Calculated properties

Task: estimate the DFT (PBE) result for HfZrNbN3 (P3m1).
Answer: a-axis lattice constant 3.204 Å, cell length c 7.801 Å, calculated density 9.690 g/cm^3, avg. NN distance r_NN 2.242 Å and average distance from Hf to its 6 nearest neighbors 2.249 Å

Measurements on CrTe (P63/mmc) find a = 3.98, c = 6.21 Å (NiAs type (B8)).
Task: estimate the DFT (PBEsol) result for NiAs-type chromium monotelluride.
Answer: a-axis lattice constant 4.038 Å, cell length c 5.931 Å, calculated density 7.123 g/cm^3, avg. NN distance r_NN 2.763 Å and average distance from Cr to its 8 nearest neighbors 2.813 Å

Q: What does PBE+D3(BJ) give for a sheet of Ge2P2Te (two layers, parallel, P over Ge)?
A: The a-axis lattice constant is 3.597 Å, the avg. NN distance r_NN is 2.427 Å, the thickness t measured between outermost atomic centres is 18.21 Å and the vertical separation of the two layer centers is 10.48 Å.

Q: What does DFT (LDA) give for Zr₃CN (R3m)?
A: The a-axis lattice constant is 3.265 Å, the cell length c is 23.43 Å, the calculated density is 6.901 g/cm^3, the avg. NN distance r_NN is 2.246 Å and the average distance from Zr to its 3 nearest neighbors is 2.257 Å.

Q: What does DFT (PBEsol) give for TiMoSeS (P3m1)?
A: The a-axis lattice constant is 3.256 Å, the cell length c is 6.594 Å, the calculated density is 6.992 g/cm^3, the avg. NN distance r_NN is 2.456 Å and the average distance from Mo to its 6 nearest neighbors is 2.518 Å.

Task: estimate the PBE+D3(BJ) result for a sheet of MoSTe (two layers, turned 180°, S over Te).
Answer: a-axis lattice constant 3.318 Å, avg. NN distance r_NN 2.515 Å, thickness t measured between outermost atomic centres 10.42 Å and vertical separation of the two layer centers 7.031 Å

Q: What does PBE+D3(BJ) give for a two-dimensional structure of BiSbSe₂Te (bilayer, 180° twist, Se on top of Se)?
A: The a-axis lattice constant is 4.140 Å, the avg. NN distance r_NN is 2.899 Å, the thickness t measured between outermost atomic centres is 18.04 Å and the vertical separation of the two layer centers is 10.78 Å.

Q: What does PBE+D3(BJ) give for a two-dimensional structure of niobium disulfide (bilayer, parallel stacking, S above a hollow site)?
A: The a-axis lattice constant is 3.304 Å, the avg. NN distance r_NN is 2.467 Å, the thickness t measured between outermost atomic centres is 9.064 Å and the vertical separation of the two layer centers is 5.928 Å.